Simulation summary

* Ta₄C₃N in #221, dilute O_N: r²SCAN (remark: with a chemical potential of -1.7 eV for the replaced atom) heat of solution from its element -2.81 eV
* Co₂CaGe₂ in #139, barium dissolved at low concentration: r²SCAN (remark: it replaces Ca; with a chemical potential of -1.58 eV for the replaced atom) heat of solution from its element -0.35 eV
* Ga₃Zr₂ in #43, silicon dissolved at low concentration: r²SCAN (remark: it replaces Ga; with a chemical potential of -0.53 eV for the replaced atom) heat of solution from its element -0.76 eV
* RuCa₂O₄ in #14, silicon dissolved at low concentration: r²SCAN (remark: it replaces Ru; with a chemical potential of -0.4 eV for the replaced atom) heat of solution from its element -5.34 eV